Calculated properties

We ran DFT-PBEsol on orthorhombic Cs2CuBi in Cmcm and found that its density is 5.54 g/cm³ and its energy above competing phases is 98 meV/atom.

When monoclinic Pd9Zn9Si2 in P2/m is calculated with DFT-r2SCAN, the density is 9.38 g/cm³, the energy above competing phases is 57 meV/atom, the cohesive energy is 3.45 eV/atom and the states at Fermi level is 0.23 per eV per atom.

When orthorhombic BiFeO4 in Pmc2_1 is calculated with r2SCAN+U, the density is 6.90 g/cm³ and the energy above competing phases is 121 meV/atom.

We ran DFT-r2SCAN on tetragonal La2ThO3Te2 in P4/nmm and found that its density is 7.53 g/cm³, its energy above competing phases is 46 meV/atom and its cohesive energy is 6.51 eV/atom.

We ran DFT-r2SCAN on orthorhombic VNiPt2 in Pmmn and found that its density is 15.50 g/cm³, its energy above competing phases is -35 meV/atom, its cohesive energy is 5.67 eV/atom and its states at Fermi level is 0.63 per eV per atom.

When triclinic Ag6Mn5PoF36 in P1 is calculated with r2SCAN+U, the density is 4.77 g/cm³ and the energy above competing phases is 18 meV/atom.

We ran r2SCAN+rVV10 on monoclinic ordered W0.6Mo0.4O3 in P2_1/m and found that its density is 6.65 g/cm³, its energy above competing phases is 54 meV/atom and its cohesive energy is 6.18 eV/atom.

When Ni5Zn3GaAs in R3m is calculated with r2SCAN+rVV10, the density is 8.99 g/cm³, the energy above competing phases is 65 meV/atom, the cohesive energy is 3.80 eV/atom and the states at Fermi level is 0.52 per eV per atom.

We ran DFT-PBEsol on monoclinic RbSc13Ti6S32 in P2/m and found that its density is 2.66 g/cm³ and its energy above competing phases is 29 meV/atom.

When triclinic Cu16AlB15OSe31 in P1 is calculated with r2SCANh, the density is 5.61 g/cm³ and the energy above competing phases is 31 meV/atom.

We ran r2SCAN+rVV10 on orthorhombic Ga3Cl7 in Pna2_1 and found that its density is 2.88 g/cm³, its energy above competing phases is 14 meV/atom and its cohesive energy is 3.12 eV/atom. In the lab, it shows a density of 2.74 g/cm³.

We ran DFT-r2SCAN on hexagonal MoCoSi in P-62m and found that its density is 8.05 g/cm³, its energy above competing phases is 54 meV/atom, its cohesive energy is 5.38 eV/atom and its states at Fermi level is 0.38 per eV per atom.

We ran r2SCAN+U on Sr7GdMn8Se8O48 in P1 and found that its density is 4.79 g/cm³ and its energy above competing phases is 145 meV/atom.

When orthorhombic Rh3In5SiTe in Fmm2 is calculated with DFT-PBEsol, the density is 8.84 g/cm³, the energy above competing phases is 70 meV/atom and the states at Fermi level is 0.24 per eV per atom.

When cubic Ni2O in Pn-3m is calculated with DFT-r2SCAN, the density is 6.51 g/cm³, the cohesive energy is 4.50 eV/atom and the states at Fermi level is 0.377 per eV per atom.

When triclinic GdGe39PSe8S31 in P1 is calculated with DFT-r2SCAN, the density is 4.23 g/cm³, the energy above competing phases is 74 meV/atom and the cohesive energy is 3.65 eV/atom.

We ran DFT-r2SCAN on monoclinic Na2Ti6O11 in C2/m and found that its density is 3.91 g/cm³, its energy above competing phases is 67 meV/atom, its cohesive energy is 6.24 eV/atom and its states at Fermi level is 0.12 per eV per atom.

We ran r2SCAN+rVV10 on monoclinic Bi2In3O4F7 in P2/c and found that its density is 7.80 g/cm³, its energy above competing phases is 33 meV/atom and its cohesive energy is 4.26 eV/atom.

When tetragonal SrTa19Ru10 in P4/mmm is calculated with DFT-r2SCAN, the density is 14.84 g/cm³, the energy above competing phases is 56 meV/atom, the cohesive energy is 7.49 eV/atom and the states at Fermi level is 0.56 per eV per atom.

When MoGa2 in Cmcm is calculated with r2SCAN+rVV10, the density is 8.72 g/cm³, the energy above competing phases is -29 meV/atom, the cohesive energy is 4.22 eV/atom and the states at Fermi level is 0.28 per eV per atom.

We ran DFT-r2SCAN on cubic ordered Sc0.0625Ga0.9375N in I-43m and found that its density is 5.91 g/cm³, its energy above competing phases is 44 meV/atom and its cohesive energy is 4.56 eV/atom.

We ran DFT-r2SCAN on trigonal Zr5Pb2B8 in P3m1 and found that its density is 7.99 g/cm³, its energy above competing phases is 169 meV/atom, its cohesive energy is 6.30 eV/atom and its states at Fermi level is 0.14 per eV per atom.

We ran DFT-r2SCAN on Mg8TiHg7 in R3m and found that its density is 8.42 g/cm³, its energy above competing phases is 49 meV/atom, its cohesive energy is 1.52 eV/atom and its states at Fermi level is 0.35 per eV per atom.

When Mo3NH3 in R-3m (no spin) is calculated with DFT-r2SCAN, the density is 8.21 g/cm³, the cohesive energy is 4.19 eV/atom and the states at Fermi level is 0.429 per eV per atom.